Simulation summary

SiO₂ film on the Si(110) substrate, Si atom (bonded to 3 O at 1.62 to 1.63 Å and 1 Si at 2.55 Å; 1.3 Å from the defect's centre; 5.3 Å into the amorphous SiO2 from the other interface) at an O vacancy (charge 0; 5.5 Å into the amorphous SiO2 from the interface) in a stack by HSE06 ΔSCF (remark: atoms' shifts narrowly missed their lab check; one small model of the interface; the frozen core made Si's shifts 12% too large in test molecules) -> core-level Si 2p binding-energy shift (relative to the same atom without the defect) -0.56 eV